First-principles data

Formula & Method & Remark & Ir-F bond length in the transition state (breaking bond) [Å] & r(F···B) of the newly forming bond in the transition structure [Å] & Imaginary frequency of the transition state (magnitude, rigid slab) [cm⁻¹] & q$_{Bader}$(ads) at the TS [e] & Zero-point energy contribution to the forward activation barrier [eV] \\
\hline
surface reaction between IrF$_{6}$* and BH$_{2}$* giving IrF$_{5}$* and BH$_{2}$F* on iridium (111) & rev-vdW-DF2 & a reactant or product has no intact minimum; further bonds break past the saddle & 1.95 & 2.27 & 42 & -0.70 & -0.01 \\